formula, system, method, remark, zero-point energy correction to the reaction energy [eV]
otherwise unpassivated Ge(001)-(2×1), "reaction SnH2* → SnH* + H* (decomposition of an adsorbed fragment; the group's H moves to a surface Ge atom that is bonded to its site) bridging neighbouring atoms of two dimers in one row (Ge and Ge), periodic surface cell, 2.56 nm²", r2SCAN+rVV10, "a state with two lone dangling bonds may have a lower, spin-polarized form; the surface rearranged as it relaxed", 0.02